Calculated properties

DFT-LDA predicts that a neutral C-site vacancy (V_{C}) (site 1 of 4) in trigonal Sn3Si5C4Ge4 (No. 156) (pure-element reservoirs, 48-atom supercell) (remark: doubtful: it includes the strain energy of another functional's geometry) has an energy of formation of 0.27 eV. DFT (PBE) predicts that monoclinic ordered Hf0.5Zr0.5Se2 (No. 7) has an atomic volume of 23.3 Å³ per atom. DFT (PBEsol) predicts that tetragonal Si2CGe (No. 115) has a length of lattice vector a of 3.417 Å and a c-axis length of 5.103 Å. PW91 gives monoclinic InAlO3 (No. 12) a ΔHf of -2.18 eV per atom.